Relaxed structures from a DFT study of P on Si's site next to a vacancy of Si in SiGe (F-43m)

They can include metastable forms and reference structures, such as a clean host or a free molecule. Learned potentials proposed many of the starting structures, and made any amorphous part.

A periodic cell (Ge108PSi106, charge +1), relaxed in HSE06:
215
Lattice="-0.0001 0 -16.6403 16.6402 0 0.0001 0 -16.6402 0" pbc="T T T"
Ge 13.873 -13.854 -16.638
Ge 2.789 -13.81 -16.617
Ge 5.561 -11.084 -16.636
Ge 2.778 -8.34 -16.634
Ge 8.332 -8.313 -16.634
Ge 13.858 -8.329 -16.636
Ge 16.636 -5.589 -16.598
Si 4.034 -1.441 -15.403
Si 15.412 -1.356 -15.411
Si 6.914 -15.266 -15.257
Si 12.497 -15.257 -15.266
Si 1.394 -15.235 -15.298
Si 9.704 -12.497 -15.257
Si 15.251 -12.468 -15.253
Si 6.949 -9.703 -15.251
Si 12.47 -9.713 -15.252
Si 9.717 -6.918 -15.256
Si 1.424 -4.175 -15.299
Si 6.919 -4.143 -15.265
Si 12.502 -4.143 -15.255
Si 9.71 -1.383 -15.254
Si 4.177 -12.447 -15.235
Si 1.384 -9.71 -15.243
Si 15.239 -6.963 -15.233
Si 4.15 -6.947 -15.25
Ge 13.953 -0.005 -13.954
Ge 5.545 -13.868 -13.868
Ge 11.099 -13.88 -13.87
Ge 16.638 -13.864 -13.885
Ge 2.777 -11.082 -13.852
Ge 8.326 -11.103 -13.865
Ge 13.861 -11.091 -13.861
Ge 5.561 -8.32 -13.864
Ge 11.093 -8.315 -13.866
Ge 16.638 -8.331 -13.852
Ge 2.777 -5.552 -13.87
Ge 8.313 -5.54 -13.875
Ge 13.87 -5.543 -13.867
Ge 0.034 -2.769 -13.928
Ge 5.472 -2.766 -13.936
Ge 11.105 -2.766 -13.873
Ge 2.756 -0.02 -13.93
Ge 8.31 -0.004 -13.873
Si 4.151 -15.278 -12.515
Si 9.704 -15.261 -12.483
Si 15.266 -15.257 -12.499
Si 1.391 -12.487 -12.486
Si 6.934 -12.487 -12.478
Si 12.479 -12.487 -12.481
Si 4.163 -9.697 -12.469
Si 9.708 -9.708 -12.482
Si 15.252 -9.714 -12.468
Si 1.385 -6.933 -12.481
Si 6.937 -6.926 -12.477
Si 12.481 -6.928 -12.479
Si 4.154 -4.158 -12.491
Si 9.707 -4.15 -12.487
Si 15.27 -4.14 -12.515
Si 1.389 -1.387 -12.507
Si 6.896 -1.393 -12.52
Si 12.527 -1.378 -12.527
Ge 2.772 -13.888 -11.11
Ge 8.32 -13.874 -11.09
Ge 13.869 -13.878 -11.102
Ge 0.001 -11.104 -11.091
Ge 5.547 -11.101 -11.09
Ge 11.094 -11.095 -11.095
Ge 2.775 -8.31 -11.086
Ge 8.322 -8.321 -11.094
Ge 13.868 -8.313 -11.09
Ge 0.004 -5.527 -11.11
Ge 5.548 -5.536 -11.096
Ge 11.092 -5.541 -11.095
Ge 2.771 -2.766 -11.106
Ge 8.305 -2.769 -11.111
Ge 13.88 -2.768 -11.112
Ge 0.006 -0.006 -11.107
Ge 5.537 -0.006 -11.109
Ge 11.111 -0.005 -11.114
Si 1.386 -15.262 -9.711
Si 6.925 -15.265 -9.71
Si 12.48 -15.259 -9.709
Si 4.156 -12.501 -9.71
Si 9.706 -12.482 -9.709
Si 15.254 -12.493 -9.708
Si 1.389 -9.709 -9.707
Si 6.933 -9.709 -9.707
Si 12.482 -9.705 -9.709
Si 4.161 -6.919 -9.703
Si 9.709 -6.932 -9.708
Si 15.259 -6.913 -9.716
Si 6.934 -4.152 -9.704
Si 1.388 -4.149 -9.712
Si 12.486 -4.149 -9.712
Si 4.155 -1.387 -9.71
Si 9.704 -1.385 -9.708
Si 15.257 -1.384 -9.712
Ge 0.001 -13.877 -8.318
Ge 5.54 -13.888 -8.31
Ge 11.089 -13.871 -8.324
Ge 2.774 -11.105 -8.323
Ge 8.319 -11.097 -8.32
Ge 13.866 -11.097 -8.327
Ge 0 -8.307 -8.33
Ge 5.547 -8.317 -8.325
Ge 11.096 -8.319 -8.321
Ge 2.773 -5.529 -8.315
Ge 8.325 -5.542 -8.323
Ge 13.874 -5.533 -8.316
Ge 0.005 -2.765 -8.319
Ge 5.542 -2.767 -8.315
Ge 11.106 -2.769 -8.306
Ge 2.769 -0.005 -8.316
Ge 8.296 -0.007 -8.301
Ge 13.871 -0.001 -8.318
Si 15.252 -9.695 -6.951
Si 4.143 -15.269 -6.906
Si 9.702 -15.261 -6.934
Si 15.251 -15.257 -6.925
Si 1.379 -12.484 -6.93
Si 6.932 -12.492 -6.936
Si 12.475 -12.481 -6.939
Si 4.165 -9.712 -6.941
Si 9.708 -9.708 -6.935
Si 1.398 -6.929 -6.935
Si 6.941 -6.934 -6.94
Si 12.482 -6.923 -6.937
Si 9.701 -4.151 -6.926
Si 15.274 -4.15 -6.917
Si 4.16 -4.145 -6.92
Si 1.38 -1.38 -6.921
Si 6.882 -1.383 -6.885
Si 12.512 -1.385 -6.903
Ge 13.863 -13.861 -5.55
Ge 5.552 -11.097 -5.554
Ge 16.636 -11.076 -5.564
Ge 2.775 -8.325 -5.552
Ge 13.861 -8.32 -5.555
Ge 5.55 -5.548 -5.557
Ge 0.01 -16.626 -5.526
Ge 2.772 -13.863 -5.532
Ge 8.308 -13.883 -5.544
Ge 11.087 -11.099 -5.548
Ge 8.327 -8.317 -5.549
Ge 0.004 -5.558 -5.533
Ge 11.102 -5.534 -5.547
Ge 2.766 -2.76 -5.525
Ge 8.303 -2.765 -5.533
Ge 13.928 -2.77 -5.488
Ge 11.096 -0.002 -5.544
Ge 5.458 -0.021 -5.446
Si 12.49 -15.259 -4.162
Si 4.158 -12.472 -4.16
Si 9.706 -12.497 -4.16
Si 15.23 -12.437 -4.184
Si 1.389 -9.706 -4.166
Si 6.95 -9.723 -4.169
Si 12.467 -9.696 -4.164
Si 4.2 -6.964 -4.173
Si 9.709 -6.92 -4.163
Si 15.257 -6.943 -4.159
Si 6.911 -4.165 -4.152
Si 9.704 -1.386 -4.156
Si 6.909 -15.262 -4.144
Si 1.358 -15.221 -4.126
Si 1.43 -4.174 -4.137
Si 12.496 -4.15 -4.148
Si 15.356 -1.372 -4.059
Si 3.973 -1.37 -3.983
Ge 13.889 -16.625 -2.76
Ge 5.521 -13.871 -2.773
Ge 11.094 -13.882 -2.773
Ge 16.609 -13.8 -2.798
Ge 2.774 -11.086 -2.775
Ge 8.323 -11.109 -2.773
Ge 13.853 -11.073 -2.777
Ge 0.01 -8.321 -2.776
Ge 5.565 -8.348 -2.778
Ge 11.09 -8.307 -2.775
Ge 2.81 -5.599 -2.775
Ge 8.324 -5.534 -2.773
Ge 13.883 -5.549 -2.781
Ge 5.499 -2.785 -2.75
Ge 11.101 -2.764 -2.77
Ge 8.3 -0.016 -2.771
Ge 0.123 -2.83 -2.655
Ge 2.492 -16.613 -2.519
Si 9.699 -15.268 -1.386
Si 4.112 -15.239 -1.362
Si 15.276 -15.214 -1.404
Si 1.384 -12.463 -1.388
Si 6.924 -12.491 -1.381
Si 12.479 -12.48 -1.394
Si 4.168 -9.713 -1.387
Si 9.707 -9.708 -1.389
Si 15.252 -9.7 -1.386
Si 1.391 -6.945 -1.362
Si 6.947 -6.946 -1.412
Si 12.487 -6.927 -1.379
P 4.155 -4.211 -1.369
Si 9.712 -4.15 -1.386
Si 6.905 -1.393 -1.364
Si 12.497 -1.382 -1.389
Si 15.28 -4.186 -1.343
Ge 0.231 -16.604 -0.271
Ge 2.526 -2.761 -0.316
Ge 8.309 -13.884 -0.001
Ge 11.087 -11.102 0.001
Ge 16.638 -11.084 0.001
Ge 5.563 -5.582 0.001
Ge 11.108 -5.528 0
Ge 8.322 -2.768 -0.001
Ge 13.901 -2.756 -0.007
Ge 5.501 -0.003 -0.003
Ge 11.101 -0.003 -0.004

A periodic cell (Ge108PSi106, charge +1), relaxed in HSE06:
215
Lattice="-0.0001 0 -16.6403 16.6402 0 0.0001 0 -16.6402 0" pbc="T T T"
Ge 13.873 -13.841 -16.621
Ge 11.114 -11.086 -16.629
Ge 16.633 -11.087 -16.635
Ge 2.755 -8.319 -16.635
Ge 13.871 -8.315 -16.635
Ge 11.104 -5.546 -16.637
Ge 16.631 -5.55 -16.638
Ge 2.759 -2.779 -16.636
Ge 13.868 -2.776 -16.638
Ge 16.635 -0.011 -16.625
Si 6.934 -15.253 -15.255
Si 12.487 -15.248 -15.253
Si 4.161 -12.486 -15.259
Si 9.718 -12.477 -15.256
Si 6.938 -9.71 -15.26
Si 4.156 -6.944 -15.254
Si 6.921 -4.157 -15.27
Si 4.149 -1.387 -15.257
Si 9.708 -1.38 -15.258
Si 1.378 -15.246 -15.245
Si 15.249 -12.428 -15.205
Si 1.372 -9.705 -15.24
Si 12.495 -9.688 -15.225
Si 9.71 -6.925 -15.25
Si 15.247 -6.926 -15.24
Si 1.376 -4.179 -15.237
Si 12.483 -4.156 -15.245
Si 15.251 -1.417 -15.222
Ge 8.326 -16.633 -13.867
Ge 5.543 -13.872 -13.868
Ge 11.109 -13.854 -13.863
Ge 16.632 -13.848 -13.852
Ge 2.775 -11.096 -13.877
Ge 8.323 -11.097 -13.873
Ge 5.551 -8.321 -13.871
Ge 11.089 -8.317 -13.851
Ge 2.785 -5.549 -13.853
Ge 8.302 -5.541 -13.884
Ge 5.546 -2.766 -13.875
Ge 11.087 -2.768 -13.87
Ge 2.76 -0.007 -13.866
Ge 13.868 -0.001 -13.863
Ge 13.888 -11.003 -13.765
Ge 16.626 -8.312 -13.844
Ge 13.852 -5.556 -13.845
Ge 16.636 -2.833 -13.808
Si 4.147 -15.254 -12.483
Si 9.723 -15.251 -12.479
Si 15.253 -15.249 -12.475
Si 1.391 -12.456 -12.471
Si 6.949 -12.495 -12.488
Si 12.489 -12.455 -12.463
Si 4.19 -9.745 -12.493
Si 9.698 -9.704 -12.479
Si 1.401 -6.975 -12.456
Si 6.933 -6.934 -12.486
Si 4.17 -4.162 -12.479
Si 9.663 -4.136 -12.503
Si 1.377 -1.401 -12.467
Si 6.922 -1.372 -12.484
Si 12.485 -1.395 -12.482
Si 12.447 -6.903 -12.445
Si 15.238 -4.26 -12.378
Si 15.236 -9.518 -12.303
Ge 5.533 -16.636 -11.094
Ge 2.76 -13.869 -11.093
Ge 8.336 -13.868 -11.092
Ge 13.883 -13.845 -11.09
Ge 5.574 -11.111 -11.098
Ge 11.097 -11.066 -11.092
Ge 0.011 -11.044 -11.07
Ge 2.825 -8.355 -11.094
Ge 8.312 -8.319 -11.095
Ge 5.547 -5.555 -11.096
Ge 11.026 -5.514 -11.117
Ge 2.775 -2.788 -11.1
Ge 8.3 -2.758 -11.097
Ge 13.852 -2.794 -11.08
Ge 11.108 0.001 -11.092
Ge 16.631 -0.006 -11.09
Ge 0.057 -5.667 -10.975
Ge 13.84 -8.036 -10.838
Si 1.377 -15.258 -9.706
Si 6.934 -15.252 -9.708
Si 12.495 -15.244 -9.706
Si 4.173 -12.493 -9.731
Si 9.717 -12.47 -9.7
Si 15.26 -12.45 -9.683
P 1.437 -9.7 -9.688
Si 6.939 -9.713 -9.706
Si 12.465 -9.657 -9.682
Si 4.172 -6.936 -9.681
Si 9.689 -6.929 -9.707
Si 1.413 -4.185 -9.662
Si 6.926 -4.157 -9.705
Si 12.44 -4.181 -9.724
Si 4.153 -1.392 -9.698
Si 9.706 -1.384 -9.714
Si 15.248 -1.402 -9.709
Ge 16.628 -8.071 -8.635
Ge 13.831 -5.776 -8.59
Ge 8.329 -16.632 -8.319
Ge 5.539 -13.877 -8.313
Ge 11.11 -13.854 -8.321
Ge 16.635 -13.867 -8.32
Ge 2.809 -11.108 -8.318
Ge 8.311 -11.106 -8.315
Ge 13.87 -11.046 -8.322
Ge 5.567 -8.323 -8.313
Ge 11.037 -8.334 -8.296
Ge 2.815 -5.541 -8.277
Ge 8.31 -5.543 -8.318
Ge 5.556 -2.763 -8.315
Ge 11.08 -2.778 -8.317
Ge 16.623 -2.806 -8.326
Ge 2.755 -0.013 -8.32
Ge 13.87 -0.006 -8.323
Si 15.308 -9.579 -7.083
Si 15.222 -4.318 -7.09
Si 1.402 -6.969 -6.978
Si 12.461 -6.94 -6.977
Si 4.144 -15.262 -6.935
Si 15.249 -15.256 -6.933
Si 9.723 -15.249 -6.936
Si 1.369 -12.465 -6.944
Si 6.93 -12.494 -6.93
Si 12.492 -12.459 -6.936
Si 4.173 -9.695 -6.929
Si 9.673 -9.722 -6.914
Si 6.937 -6.929 -6.922
Si 9.694 -4.156 -6.932
Si 4.19 -4.144 -6.912
Si 1.369 -1.407 -6.934
Si 6.94 -1.375 -6.931
Si 12.484 -1.402 -6.945
Ge 2.767 -13.859 -5.554
Ge 13.871 -13.855 -5.552
Ge 16.633 -11.017 -5.615
Ge 13.887 -8.302 -5.609
Ge 16.635 -5.58 -5.607
Ge 11.091 -5.543 -5.564
Ge 13.872 -2.858 -5.633
Ge 16.633 -0.01 -5.552
Ge 5.541 -16.638 -5.545
Ge 8.329 -13.871 -5.544
Ge 5.547 -11.106 -5.543
Ge 11.095 -11.09 -5.547
Ge 2.779 -8.323 -5.549
Ge 8.308 -8.322 -5.531
Ge 5.557 -5.543 -5.531
Ge 2.77 -2.775 -5.546
Ge 8.317 -2.766 -5.54
Ge 11.106 -0.004 -5.549
Si 1.377 -15.253 -4.166
Si 6.934 -15.254 -4.161
Si 12.488 -15.249 -4.163
Si 4.152 -12.482 -4.156
Si 9.713 -12.479 -4.157
Si 15.26 -12.442 -4.199
Si 1.384 -9.7 -4.17
Si 12.504 -9.697 -4.194
Si 4.159 -6.93 -4.16
Si 9.713 -6.937 -4.165
Si 15.253 -6.934 -4.186
Si 1.366 -4.175 -4.194
Si 12.484 -4.171 -4.178
Si 4.154 -1.386 -4.158
Si 9.713 -1.384 -4.16
Si 15.245 -1.432 -4.206
Si 6.923 -9.709 -4.148
Si 6.94 -4.157 -4.147
Ge 2.768 -16.637 -2.774
Ge 5.548 -13.867 -2.773
Ge 11.1 -13.865 -2.769
Ge 16.635 -13.85 -2.79
Ge 2.762 -11.094 -2.775
Ge 8.327 -11.092 -2.769
Ge 13.873 -11.082 -2.788
Ge 5.537 -8.321 -2.765
Ge 11.115 -8.317 -2.789
Ge 16.633 -8.316 -2.785
Ge 13.872 -5.551 -2.786
Ge 2.753 -5.55 -2.789
Ge 8.331 -5.546 -2.77
Ge 5.539 -2.773 -2.769
Ge 11.105 -2.774 -2.781
Ge 16.634 -2.785 -2.791
Ge 8.321 0 -2.774
Ge 13.872 -0.016 -2.793
Si 4.158 -15.255 -1.387
Si 9.708 -15.251 -1.388
Si 15.252 -15.25 -1.387
Si 1.378 -12.479 -1.383
Si 6.935 -12.478 -1.386
Si 12.491 -12.47 -1.389
Si 4.145 -9.706 -1.382
Si 9.727 -9.702 -1.389
Si 15.253 -9.7 -1.389
Si 1.375 -6.934 -1.391
Si 6.935 -6.934 -1.386
Si 12.488 -6.931 -1.39
Si 4.14 -4.164 -1.395
Si 9.719 -4.159 -1.387
Si 15.251 -4.162 -1.391
Si 1.375 -1.391 -1.392
Si 6.932 -1.387 -1.388
Si 12.485 -1.385 -1.388
Ge 11.098 -16.634 -0.003
Ge 2.768 -13.87 -0.002
Ge 8.323 -13.864 0.001
Ge 5.543 -11.093 -0.004
Ge 8.331 -8.319 -0.002
Ge 5.533 -5.546 -0.009
Ge 8.324 -2.771 -0.006
Ge 5.545 -0.001 0

A periodic cell (Ge108PSi106, charge -1, net moment 2 μB), relaxed in HSE06:
215
Lattice="-0.0001 0 -16.6403 16.6402 0 0.0001 0 -16.6402 0" pbc="T T T"
Ge 8.323 -13.863 -16.639
Ge 13.87 -13.854 -16.636
Ge 11.107 -11.082 -16.631
Ge 8.322 -8.315 -16.638
Ge 13.87 -8.313 -16.636
Ge 5.535 -5.549 -16.636
Ge 16.634 -5.549 -16.635
Ge 2.763 -2.786 -16.631
Ge 5.544 -0.002 -16.639
Ge 16.637 0 -16.638
Si 6.935 -15.254 -15.254
Si 12.483 -15.246 -15.253
Si 4.163 -12.482 -15.258
Si 9.714 -12.473 -15.253
Si 6.928 -4.162 -15.253
Si 4.155 -1.393 -15.253
Si 9.707 -1.386 -15.252
Si 1.385 -15.251 -15.249
Si 15.255 -12.462 -15.239
Si 1.38 -9.699 -15.247
Si 6.933 -9.704 -15.249
Si 12.495 -9.695 -15.231
Si 4.143 -6.933 -15.239
Si 9.713 -6.931 -15.246
Si 15.247 -6.926 -15.239
Si 1.376 -4.174 -15.231
Si 12.482 -4.16 -15.247
Si 15.252 -1.391 -15.246
Ge 13.865 -16.638 -13.864
Ge 5.549 -13.867 -13.867
Ge 11.101 -13.857 -13.862
Ge 16.638 -13.858 -13.858
Ge 2.775 -11.093 -13.875
Ge 8.33 -11.086 -13.864
Ge 5.539 -8.316 -13.859
Ge 16.637 -8.315 -13.851
Ge 8.319 -5.544 -13.864
Ge 5.538 -2.78 -13.862
Ge 11.092 -2.771 -13.863
Ge 2.767 -0.008 -13.865
Ge 8.321 0.001 -13.863
Ge 13.892 -11.065 -13.823
Ge 11.111 -8.304 -13.845
Ge 2.746 -5.571 -13.823
Ge 13.861 -5.539 -13.847
Ge 16.625 -2.789 -13.845
Si 4.162 -15.262 -12.484
Si 15.254 -15.251 -12.475
Si 9.712 -15.249 -12.478
Si 1.403 -12.476 -12.474
Si 6.943 -12.481 -12.484
Si 12.487 -12.464 -12.47
Si 4.157 -9.722 -12.474
Si 9.717 -9.698 -12.474
Si 6.932 -6.933 -12.475
Si 4.145 -4.166 -12.47
Si 9.708 -4.161 -12.474
Si 1.379 -1.396 -12.474
Si 6.93 -1.39 -12.478
Si 12.482 -1.386 -12.474
Si 15.25 -9.63 -12.405
Si 1.311 -6.929 -12.405
Si 12.508 -6.932 -12.434
Si 15.253 -4.186 -12.434
Ge 11.098 -16.635 -11.091
Ge 2.776 -13.88 -11.095
Ge 8.328 -13.861 -11.09
Ge 13.882 -13.848 -11.089
Ge 0.027 -11.075 -11.079
Ge 5.561 -11.095 -11.095
Ge 11.116 -11.065 -11.081
Ge 2.756 -8.345 -11.079
Ge 8.327 -8.312 -11.088
Ge 5.529 -5.56 -11.089
Ge 11.107 -5.525 -11.082
Ge 2.747 -2.795 -11.081
Ge 8.316 -2.776 -11.091
Ge 13.847 -2.785 -11.083
Ge 5.543 -0.007 -11.09
Ge 16.634 -0.005 -11.088
Ge 13.964 -8.175 -10.956
Ge 16.496 -5.642 -10.955
Si 1.383 -15.258 -9.705
Si 6.938 -15.256 -9.708
Si 12.49 -15.244 -9.704
Si 4.179 -12.498 -9.726
Si 9.719 -12.467 -9.706
Si 15.26 -12.455 -9.681
P 1.402 -9.721 -9.663
Si 6.94 -9.702 -9.705
Si 12.519 -9.659 -9.705
Si 4.136 -6.938 -9.681
Si 9.722 -6.928 -9.706
Si 1.341 -4.197 -9.706
Si 6.926 -4.168 -9.704
Si 12.521 -4.199 -9.659
Si 4.148 -1.397 -9.706
Si 9.712 -1.391 -9.704
Si 15.25 -1.4 -9.706
Ge 16.449 -8.128 -8.661
Ge 14.046 -5.724 -8.563
Ge -0.002 -13.869 -8.318
Ge 5.554 -13.873 -8.315
Ge 11.1 -13.858 -8.318
Ge 2.798 -11.117 -8.334
Ge 8.328 -11.086 -8.317
Ge 13.878 -11.056 -8.3
Ge 5.551 -8.317 -8.318
Ge 11.116 -8.301 -8.308
Ge 2.737 -5.556 -8.3
Ge 8.326 -5.546 -8.321
Ge 5.54 -2.778 -8.318
Ge 11.106 -2.784 -8.329
Ge 16.623 -2.794 -8.308
Ge 2.767 -0.007 -8.317
Ge 8.324 -0.002 -8.32
Ge 13.868 -0.004 -8.321
Si 15.324 -9.624 -7.022
Si 1.305 -7.003 -7.023
Si 12.55 -6.873 -7.011
Si 15.195 -4.227 -7.01
Si 4.157 -15.256 -6.934
Si 9.711 -15.25 -6.935
Si 15.249 -15.255 -6.931
Si 1.371 -12.468 -6.936
Si 6.937 -12.475 -6.935
Si 12.489 -12.467 -6.937
Si 4.149 -9.689 -6.936
Si 9.718 -9.693 -6.937
Si 6.937 -6.928 -6.931
Si 4.148 -4.167 -6.937
Si 9.715 -4.158 -6.934
Si 1.374 -1.396 -6.937
Si 6.932 -1.389 -6.935
Si 12.479 -1.393 -6.934
Ge 2.773 -13.858 -5.554
Ge 5.539 -11.091 -5.554
Ge 16.623 -11.052 -5.578
Ge 2.733 -8.302 -5.578
Ge 13.883 -8.303 -5.606
Ge 11.121 -5.556 -5.577
Ge 16.624 -5.561 -5.606
Ge 13.878 -2.799 -5.576
Ge 8.324 -13.863 -5.546
Ge 13.867 -13.859 -5.548
Ge 11.099 -11.084 -5.549
Ge 8.325 -8.316 -5.546
Ge 5.54 -5.545 -5.548
Ge 2.766 -2.778 -5.549
Ge 8.321 -2.776 -5.548
Ge 5.545 -0.002 -5.546
Ge 11.098 0.001 -5.548
Ge 16.638 -0.003 -5.546
Si 6.934 -15.252 -4.161
Si 1.383 -15.249 -4.164
Si 12.483 -15.249 -4.16
Si 4.158 -12.476 -4.159
Si 9.713 -12.473 -4.162
Si 15.259 -12.461 -4.178
Si 1.383 -9.702 -4.17
Si 6.93 -9.701 -4.164
Si 12.502 -9.685 -4.19
Si 4.143 -6.937 -4.178
Si 9.721 -6.925 -4.172
Si 15.252 -6.93 -4.187
Si 1.367 -4.18 -4.19
Si 6.931 -4.161 -4.16
Si 12.481 -4.16 -4.173
Si 4.154 -1.391 -4.162
Si 9.707 -1.386 -4.162
Si 15.246 -1.399 -4.172
Ge 5.547 -13.865 -2.774
Ge 11.097 -13.86 -2.771
Ge 16.637 -13.856 -2.781
Ge 2.768 -11.087 -2.777
Ge 8.323 -11.088 -2.774
Ge 13.87 -11.079 -2.787
Ge 5.537 -8.315 -2.781
Ge 11.105 -8.316 -2.786
Ge 16.634 -8.312 -2.786
Ge 2.761 -5.548 -2.787
Ge 8.323 -5.548 -2.777
Ge 13.87 -5.548 -2.785
Ge 5.542 -2.776 -2.771
Ge 11.097 -2.775 -2.778
Ge 16.637 -2.783 -2.786
Ge 2.769 -0.001 -2.774
Ge 8.321 0.001 -2.773
Ge 13.869 -0.001 -2.777
Si 4.158 -15.255 -1.387
Si 9.709 -15.25 -1.387
Si 15.254 -15.247 -1.388
Si 1.384 -12.475 -1.387
Si 6.936 -12.477 -1.387
Si 12.488 -12.467 -1.39
Si 4.156 -9.703 -1.387
Si 9.717 -9.699 -1.388
Si 15.254 -9.698 -1.39
Si 1.379 -6.932 -1.39
Si 6.928 -6.932 -1.388
Si 12.484 -6.929 -1.389
Si 4.148 -4.166 -1.39
Si 9.707 -4.159 -1.388
Si 15.251 -4.162 -1.389
Si 1.38 -1.395 -1.388
Si 6.931 -1.387 -1.387
Si 12.481 -1.386 -1.388
Ge 11.095 -16.637 0.001
Ge 2.771 -13.866 -0.001
Ge 5.548 -11.089 -0.001
Ge 16.638 -11.086 0.001
Ge 2.767 -8.317 0.001
Ge 11.095 -5.544 0.001
Ge 8.318 -2.773 0.001
Ge 13.866 -2.774 0.001
